Relaxed structures from a DFT study of these cases:
- cleavage on the (110) plane of CuAl2 (I4/mcm); C16 structure
- the (110) surface of CuAl2 (I4/mcm); C16 structure, cut between atomic planes 1.35 Å apart, with 1 Al per cell outermost on one side and 2 Al per cell on the other

They can include metastable forms, forms that only their symmetry keeps from distorting, and reference structures, such as a clean host or a free molecule. Many lattices were held, and may come from another functional. Learned potentials proposed many of the starting structures, and made any amorphous part.

A slab (16 Al and 8 Cu atoms), relaxed in r2SCAN with the first 6 atoms held:
24
Lattice="4.8066 0 0 2.4033 4.2326 0 0 0 30.8" pbc="T T F"
Al 4.807 2.116 13.365
Al 2.403 0.766 14.715
Al 2.403 3.466 14.715
Al 4.807 2.116 16.065
Cu 1.202 0 16.831
Cu 3.605 0 16.831
Al 2.403 2.146 6.919
Cu 1.202 0.017 8.262
Cu 3.605 0.017 8.262
Al 2.403 2.122 9.464
Al 4.807 0.756 10.44
Al 4.807 3.481 10.437
Al 2.403 2.117 12.024
Cu 1.202 0 12.592
Cu 3.605 0 12.592
Al 2.403 2.116 17.56
Al 4.807 0.777 18.928
Al 4.807 3.451 18.929
Al 2.403 2.116 20.296
Cu 1.202 0.002 21.01
Cu 3.604 0.002 21.01
Al 4.807 2.116 21.823
Al 2.403 0.749 23.139
Al 2.403 3.473 23.133

A slab (16 Al and 8 Cu atoms), relaxed in r2SCAN with the first 8 atoms held:
24
Lattice="4.8066 0 0 2.4033 4.2326 0 0 0 29.4" pbc="T T F"
Cu 1.202 0 12.599
Cu 3.605 0 12.599
Al 4.807 2.116 13.365
Al 2.403 0.766 14.715
Al 2.403 3.466 14.715
Al 4.807 2.116 16.065
Cu 1.202 0 16.831
Cu 3.605 0 16.831
Al 2.403 2.474 6.639
Al 4.807 2.043 7.689
Cu 3.604 4.169 8.32
Cu 6.01 4.169 8.32
Al 2.403 2.022 9.289
Al 4.807 0.717 10.464
Al 4.807 3.465 10.475
Al 2.403 2.116 11.885
Al 2.403 2.116 17.545
Al 4.807 0.768 18.956
Al 4.807 3.516 18.966
Al 2.403 2.21 20.141
Cu 1.203 0.063 21.11
Cu 3.604 0.063 21.11
Al 4.807 2.19 21.741
Al 2.403 1.759 22.791

A slab (16 Al and 8 Cu atoms), relaxed in r2SCAN with the first 6 atoms held:
24
Lattice="4.8066 0 0 2.4033 4.2326 0 0 0 28.1" pbc="T T F"
Cu 1.202 0 12.599
Cu 3.605 0 12.599
Al 4.807 2.116 13.365
Al 2.403 0.766 14.715
Al 2.403 3.466 14.715
Al 4.807 2.116 16.065
Al 4.801 0.534 5.929
Al 4.801 3.698 5.929
Al 4.801 2.116 7.994
Cu 1.196 0 8.312
Cu 3.6 0 8.312
Al 2.398 2.116 9.221
Al 4.804 0.73 10.476
Al 4.804 3.502 10.476
Al 2.403 2.116 11.864
Cu 1.201 0.001 16.817
Cu 6.007 4.232 16.817
Al 2.405 2.116 17.604
Al 4.8 0.756 18.911
Al 4.8 3.476 18.911
Al 2.389 2.116 20.308
Cu 3.591 0 21.018
Cu 3.591 4.232 21.018
Al 4.793 2.116 21.532

A slab (16 Al and 8 Cu atoms), relaxed in r2SCAN with the first 6 atoms held:
24
Lattice="4.8066 0 0 2.4033 4.2326 0 0 0 28.1" pbc="T T F"
Cu 1.202 0 12.599
Cu 3.605 0 12.599
Al 4.807 2.116 13.365
Al 2.403 0.766 14.715
Al 2.403 3.466 14.715
Al 4.807 2.116 16.065
Al 2.426 0.768 6.289
Al 2.429 3.494 6.288
Al 4.83 2.127 7.652
Cu 1.225 0.015 8.424
Cu 3.628 0.011 8.419
Al 2.429 2.128 9.146
Al 4.819 0.79 10.506
Al 4.82 3.46 10.503
Al 2.404 2.118 11.864
Cu 1.203 0 16.804
Cu 3.606 0.001 16.803
Al 2.403 2.117 17.591
Al 4.81 0.748 18.889
Al 4.81 3.476 18.886
Al 2.408 2.118 20.27
Cu 1.207 0.001 20.996
Cu 3.61 0.001 20.997
Al 4.811 2.116 21.478
